Computed values

Compound & System & Theory & Remark & Mean bond length ⟨r⟩ of the stretching bonds [Å] \\
\hline
α-cristobalite SiO2(101) surface with 4.9 single silanol groups per nm² & band of the O-H stretch of weakly hydrogen-bonded OH bonded to Si (the lower in wavenumber of 2 such; 4 modes per cell) at the reacting site after the step O-SiMe3* + BCl3 → O-BCl2* + SiMe3Cl (earlier: SiMe3(NMe2) binds at O-H and loses NMe2 as HNMe2), in-plane cell area of 1.6 nm² & PBEsol & the product may have lower forms & 0.979 \\
amorphous InGaZnO4 with 6.9 OH/nm² & band of the O-H stretch of hydrogen-bonded OH bonded to Ga and In (one mode per cell) at the reacting site after the step O-GaMe2* + H2O → O-GaMe(OH)* + CH4 (earlier: GaMe3 binds at O-H and loses Me as CH4), in-plane cell area of 1.2 nm² & PBEsol & one small patch, and a learned potential made the glass; the product may have lower forms & 0.996 \\